Computed values

According to LAK on r2SCAN geometries, a Ga atom (bonded to 4 O at 1.81 to 1.90 Å) in amorphous Ga₂O₃ (non-defective cell, melt-quench realization 5) (remark: such values missed their lab check; a learned potential made the glass) has a ⁷¹Ga NMR quadrupolar coupling parameter C_Q of -24.9 MHz. At the r2SCAN+rVV10//rev-vdW-DF2 level, HI adsorbed on Rh(111) precovered with 6.0 Cl per nm² (1.01 nm² cell) (remark: the same calculation in rev-vdW-DF2 missed its lab check on clean surfaces; an adsorbed state may be short-lived; the slab's lower magnetic state isn't used) shows a ΔE_ads relative to the clean surface (positive = weaker adsorption) of -0.05 eV. At the HSE06 hybrid DFT level, interstitial hydrogen in amorphous indium hafnium zinc oxide (In:Hf:Zn = 3:1:2) (145-atom cell, configuration 5, Fermi energy at the conduction band edge, ½H₂ reference) (remark: a learned potential made the glass; not checked against measurements) shows a minimum formation energy among the sites for charge +1 of -0.73 eV and a lowest formation energy over sites at charge -1, considering only hydride configurations at -1 of 0.52 eV. At the ωB97M-V/C-PCM//B3LYP-D4 level, HF-mediated Ta–O bond scission in the Ta₂O₅ model cluster TaO(OH)₂-OTaO(OH)₂ in water (+2 explicit H₂O, c(etchant) = 1 mol/L, metal first coordinates the entering group, alternative to the most favorable path found) (remark: this method missed its lab check; the metal has fewer neighbors than in many solids, so may react far more easily than its film; the metal may hold too few waters; ωB97M-V's barriers on metals are below measured ones; forms with a further bridge, which can be much lower, were left out) shows a free energy of activation ΔG_act (25 °C, max. rise from reactants or any prior minimum) of 90.8 kJ/mol. At the HISS level, S on Si's site near the interface of SiO2 on Si(001) (model 3) (3.7 Å into the Si from interface 1) (remark: one site in one model; the same calculation in HSE06 missed its lab check) shows an E(+1/0) − EV, with EV of Si of 1.02 eV. According to rev-vdW-DF2//r2SCAN+rVV10, the reaction PH3(g) → PH2* + H* (dissociative adsorption) at two atoms of one trimer (bare As and bare As) on clean InAs(111)B-2×2 (1.92 nm² cell) (remark: r2SCAN+rVV10 missed its lab check on barriers; other bonds change too) has a ΔE‡_rev of 0.52 eV. According to r2SCAN+rVV10//rev-vdW-DF2, the reaction Hf(CH3O)(MeCp)2(CH3)* + H* → Hf(MeCp)2(CH3)* + CH3OH* on Hf/N-terminated HfN(100) (remark: the same calculation in rev-vdW-DF2 missed its lab check; the barrier may be far too high, as the path may not begin at the reactant's lowest pose) has an activation energy relative to the separately adsorbed reactants of 2.99 eV. At the HSE06 hybrid DFT level, V_O–N complex near the a-Al₂O₃/a-InGaZnO₄ interface (6.6 Å deep in a-InGaZnO₄, measured from interface 2) (remark: one site in one model; the defect moves or rebonds away from this site; this method missed its lab check) shows an isotropic HFCC (14N) of the atom with the largest spin population, charge state +4 of 36.9 MHz. At the HSE06 hybrid DFT level, a defect pair of an Al-for-Zr substitution and an Al-for-Zr substitution (Al_Zr–Al_Zr) in ordered Hf₀.₅Zr₀.₅O₂ (space group Pc) (polar orthorhombic phase, Hf and Zr in alternate (001) planes, charge -1, spin 1/2, about C1 symmetry, nucleus: Al with 5 O at 1.86 to 2.20 Å, part of the defect, 2.74 Å from the atom with the most spin) (remark: this charge is never the stable one; the isotropic part lacks core polarization) shows an isotropic ²⁷Al HFCC of -4.61 MHz and a ²⁷Al dipolar hyperfine coupling b (A∥ = a_iso + 2b) of 0.60 MHz. According to r2SCAN on HSE06 geometries, a defect pair of an Y-for-Al substitution and an Al monovacancy (Y_Al–V_Al) in wurtzite AlN (charge 0, spin 3/2, about Cs symmetry, nucleus: Al with 4 N at 1.87 to 1.89 Å, 1.87 Å from the atom with the most spin, mean of 2 alike) (remark: the isotropic part lacks core polarization) has an isotropic ²⁷Al HFCC of -9.63 MHz and a ²⁷Al dipolar hyperfine coupling b (A∥ = a_iso + 2b) of 0.30 MHz. According to r2SCAN meta-GGA, a Zn atom (bonded to 4 O; 2.79 Å from the defect) at interstitial H (charge +1; as a hydroxyl; nearest metals Zn at 2.2 Å, Zn at 2.5 Å, In at 2.7 Å, In at 2.8 Å and Zn at 2.8 Å) in a-In-Zn-O (cation ratio In:Zn = 1:3) (remark: such values missed their lab check; a learned potential made the glass) has a ⁶⁷Zn quadrupole coupling constant (C_Q) of -16.1 MHz and a quadrupolar asymmetry parameter ηQ of 0.84. According to ωB97X-D3(BJ), the gas-phase abstraction Nb((CH3)3CN)(N(CH3)2)3 + CH3 → Nb((CH3)3CN)(CH3NCH2)(N(CH3)2)2 + CH4 has a molar activation entropy from infinitely separated reactants along the doublet reaction path at 1 bar and 298 K of -127.5 J/(mol K) and a ZPVE term in the enthalpy barrier for the doublet channel with respect to infinitely separated reactants of -2.4 kJ/mol. According to r2SCAN ΔSCF, an In atom (with a share of the trapped electrons; neighbours O at 2.12, 2.18, 2.19, 2.22 and 2.29 Å; nearest metal In at 3.07 Å; 2.4 Å from the defect) at an O vacancy (charge 0; the missing O was bonded to 4 In; nearest metals In at 1.7 Å, In at 2.2 Å, In at 2.4 Å, In at 2.8 Å and In at 3.3 Å) in a-In-Ga-O (cation ratio In:Ga = 3:1) (remark: not checked against measurements; a learned potential made the glass; it may ionize in a larger cell) has a XPS chemical shift ΔEb of the In 3d level relative to its mean in the defect-free film of -0.30 eV. According to RPBE on rescaled r2SCAN geometries, a free-standing 0.22 nm thick (0001) film of Re (space group P63/mmc) (1 atomic layer, 300 K, current along [1-100]) (remark: not checked against measurements; the relaxation wasn't fully converged) has a width-normalized ballistic conductance of 9.30 G₀/nm, a ballistic conductance normalised to cross-sectional area of 3.20 ×10¹⁵ S/m², a ballistic G/A as a fraction of the bulk value of 2.91, a bulk-normalized conductivity (CRTA, same τ as bulk) of 4.45 and a majority-spin fraction of the ballistic conductance of 46 %. At the r2SCAN meta-GGA level, the (310) Si surface (space group Fd-3m) (relaxed 18.1 Å-thick slab, p(1×1), cut dividing one plane's atoms between the two surfaces, Si at a depth of 1.10 Å below the outermost atom) shows an outward displacement from the ideal bulk position of -0.41 Å, a magnitude of the lateral shift from the unrelaxed bulk position of 1.10 Å, a Bader effective charge Q of -0.32 e and a d_min(Si-Si) of 2.326 Å. At the HSE06 hybrid DFT level, an Se-for-N substitution at a dangling-bond N back-bonded to two Si, near the Si₃N₄/Al₀.₂₅Ga₀.₇₅N interface on the polar faces (amorphous Si₃N₄ on Al₀.₂₅Ga₀.₇₅N(000-1) (N face), interface no. 2, 1.8 Å from the interface into the Si₃N₄) (remark: one site in one model; this method missed its lab check) shows an isotropic HFCC (14N) of the atom with the largest spin population, charge state +1 of 45.3 MHz.